Computed values

| Crystal | Case | Functional | Remark | Combined IAO charge of all outer-sphere H2O molecules [e] |
|---|---|---|---|---|
| [Cd(C2H6O7P2)(H2O)4]⁰(aq) | octahedral, singlet, ligand bound by 2 phosphoryl O, protonated at alcohol O and phosphoryl O ×2; ligand, in any protonation state: 1-hydroxyethane-1,1-diphosphonate | ωB97M-V/SMD//B3LYP-D4 with 12 explicit outer waters | - | 0.14 |
| [Co(C2H3O2)(OH)(H2O)4]⁰(aq) | octahedral, quartet, ligand bound by 1 carboxyl O; ligand, in any protonation state: acetate | ωB97M-V/SMD//B3LYP-D4 with 12 explicit outer waters | - | -0.04 |
| [In(H3SiO4)2(H2O)4]+ (solvent: water) | octahedral, singlet, ligand bound by 2 O, protonated at O ×6; ligand, in any protonation state: silicate | ωB97M-V/SMD//B3LYP-D4 with 12 explicit outer waters | - | 0.55 |
| [Co(C6H5O7)(OH)(H2O)2]2- (solvent: water) | octahedral, quartet, ligand bound by 1 alcohol OH and 2 carboxyl O, protonated at coordinated alcohol O; ligand, in any protonation state: citrate | ωB97M-V/SMD//B3LYP-D4 with 12 explicit outer waters | - | -0.63 |
| [Ru(NH3)4(OH)(H2O)]²⁺ in aqueous solution | oct., spin mult. 2 | ωB97M-V/SMD//B3LYP-D4 with 12 explicit outer waters | - | 0.20 |
| aqueous [Fe(H3SiO4)(H2O)5]²⁺ | octahedral, sextet, ligand bound by 1 O, protonated at O ×3; ligand, in any protonation state: silicate | ωB97M-V/SMD//B3LYP-D4 with 12 explicit outer waters | - | 0.79 |
| [SnCl3(OH)2(H2O)]- (solvent: water) | S = 0 state in an octahedral environment | ωB97M-V/SMD//B3LYP-D4 with 12 explicit outer waters | - | -0.07 |
| [MoO3(C2H4NO2)]- (solvent: water) | trigonal bipyramidal, singlet, ligand bound by 1 O on N and 1 carbonyl O, protonated at amide N; ligand, in any protonation state: acetohydroxamate | ωB97M-V/SMD//B3LYP-D4 with 12 explicit outer waters | - | -0.32 |
| [FeCl6]3- in aqueous media | sextet state, octahedral geometry | ωB97M-V/SMD//B3LYP-D4 with 12 explicit outer waters | - | -0.61 |
| [RuF4(H2O)2]⁰(aq) | octahedral, S = 1 | ωB97M-V/SMD//B3LYP-D4 with 12 explicit outer waters | - | 0.33 |
| aqueous [NbOF2(OH)(H2O)2] | octahedral, singlet | ωB97M-V/SMD//B3LYP-D4 with 12 explicit outer waters | - | 0.24 |
| [Ru(C7H4O3)(H2O)4]+ (solvent: water) | octahedral, doublet, ligand bound by 1 carboxyl O and 1 phenolic O; ligand, in any protonation state: salicylate | ωB97M-V/SMD//B3LYP-D4 with 12 explicit outer waters | - | 0.45 |
| [Ca(H2O)8]²⁺ in aqueous solution | eight-coordinate square antiprism, spin singlet | ωB97M-V/SMD//B3LYP-D4 with 12 explicit outer waters | - | 0.48 |
| aqueous [SnCl4(OH)2]²⁻ | octahedral, singlet | ωB97M-V/SMD//B3LYP-D4 with 12 explicit outer waters | - | -0.38 |
| [Cd(NO3)(OH)(H2O)4]⁰(aq) | octahedral, singlet, ligand bound by 1 O; ligand, in any protonation state: nitrate | ωB97M-V/SMD//B3LYP-D4 with 12 explicit outer waters | a species may have a lower form | 0.01 |
| [Ru(HS)(H2O)5]²⁺ in aqueous solution | octahedral, doublet; ligand, in any protonation state: sulfide | ωB97M-V/SMD//B3LYP-D4 with 12 explicit outer waters | - | 0.65 |
| [TaO(C2H4NO2)2(OH)(H2O)]⁰(aq) | pentagonal bipyramidal, singlet, ligand bound by 2 amine N and 2 carboxyl O; ligand, in any protonation state: glycinate | ωB97M-V/SMD//B3LYP-D4 with 12 explicit outer waters | - | -0.10 |
| [Zr(CH4N2O)(OH)4(H2O)]⁰(aq) | octahedral, singlet, ligand bound by 1 carbonyl O; ligand, in any protonation state: urea | ωB97M-V/SMD//B3LYP-D4 with 12 explicit outer waters | - | -0.09 |
| aqueous [AuI2]⁻ | linear, singlet | ωB97M-V/SMD//B3LYP-D4 with 12 explicit outer waters | - | -0.19 |